Intact adsorbed HfCl4 on bare zinc-blende ZnS(110) (coverage 0.82 × 10¹⁴ cm⁻²) was studied in r²SCAN on r²SCAN+rVV10 geometries, where its ΔE_vac relative to the adsorbate-free surface equals 0.52 eV.

Within r²SCAN on r²SCAN+rVV10 geometries, intact adsorbed Mg(EtCp)2 on hydroxylated α-Al2O3(0001) surface with 15.3 bridging OH groups per nm² (coverage 0.73 × 10¹⁴ cm⁻²) (remark: partly dissociated, with a bond stretched by over 18%) is found to have a ΔE_vac relative to the adsorbate-free surface of 1.82 eV.

Within r²SCAN on r²SCAN+rVV10 geometries, intact adsorbed Ga(tBu)3 on α-cristobalite SiO2 (101) with silanol number αOH = 4.9 nm⁻² (single silanols) (coverage 0.61 × 10¹⁴ cm⁻²) is found to have a ΔE_vac relative to the adsorbate-free surface of 0.06 eV.

Intact adsorbed Ga(NMe2)3 on amorphous InGaZnO4 surface with OH at an areal density of 6.9 nm⁻² (coverage 0.86 × 10¹⁴ cm⁻²) was studied in r²SCAN on r²SCAN+rVV10 geometries (remark: one small patch, and a learned potential made the glass; the surface is metastable, as it has a lower form; a bond of the surface opens), where its ΔE_vac relative to the adsorbate-free surface equals -0.49 eV.

Within r²SCAN on r²SCAN+rVV10 geometries, reacted MoO2Cl2 (split into ClMoO2 (on Si) and Cl (on Si)) on bare Si(111), with adatoms and rest atoms (2×2) (coverage 0.65 per nm²) (remark: the real surface's full reconstruction is left out; other products may be lower) is found to have a ΔE_vac relative to the adsorbate-free surface of 0.22 eV.

Intact adsorbed HCOOH on La2O3(0001) (hexagonal, hydroxylated, 10.0 OH/nm²) (coverage 0.83 × 10¹⁴ cm⁻²) was studied in r²SCAN on r²SCAN+rVV10 geometries (remark: one of several forms of this termination; the surface is metastable, as it has a lower form; at best metastable, as a reacted form is lower; a bond of the surface opens), where its ΔE_vac relative to the adsorbate-free surface equals 0.37 eV.

Within r²SCAN on r²SCAN+rVV10 geometries, reacted dicobalt hexacarbonyl tert-butylacetylene (rearranged) on bare AlN (10-10) substrate (coverage 0.59 × 10¹⁴ cm⁻²) (remark: other products may be lower) is found to have a ΔE_vac relative to the adsorbate-free surface of -0.47 eV.

The adsorbed product of the step O-H* + Zr(NMe2)4 → O-Zr(NMe2)3* + HNMe2 on amorphous HfO2 surface with OH at an areal density of 6.7 nm⁻² (coverage 0.84 × 10¹⁴ cm⁻²) was studied in r²SCAN on r²SCAN+rVV10 geometries (remark: one small patch, and a learned potential made the glass; the product may have lower forms), where its ΔE_vac relative to the adsorbate-free surface equals 0.08 eV.

Within r²SCAN on r²SCAN+rVV10 geometries, reacted HfCp(NMe2)3 (split into C9H17HfN2 (on Ge) and C2H6N (on Si)) on pristine Si0.5Ge0.5(100) with buckled dimers in a p(2×2) arrangement (coverage 0.82 × 10¹⁴ cm⁻²) (remark: one random arrangement of the alloy; other products may be lower) is found to have a ΔE_vac relative to the adsorbate-free surface of -1.30 eV.

The adsorbed product of the step O-H* + MgCp2 → O-Mg(C5H5)* + CpH on OH/H-terminated Ge(100)-(2×1) (one of each per dimer, all OH on the same side of the dimer row) (coverage 0.78 × 10¹⁴ cm⁻²) was studied in r²SCAN on r²SCAN+rVV10 geometries (remark: the product may have lower forms), where its ΔE_vac relative to the adsorbate-free surface equals 0.20 eV.

The adsorbed product of the step O-Sn(NMe2)3* + H2O → O-Sn(NMe2)2(OH)* + HNMe2 (earlier: Sn(NMe2)4 binds at O-H and loses NMe2 as HNMe2) on hydroxylated wurtzite ZnO(0001), with 5.6 bridging OH per nm² (coverage 0.92 per nm²) was studied in r²SCAN on r²SCAN+rVV10 geometries (remark: the slab has an unscreened polarization field; the product may have lower forms), where its ΔE_vac relative to the adsorbate-free surface equals 1.45 eV.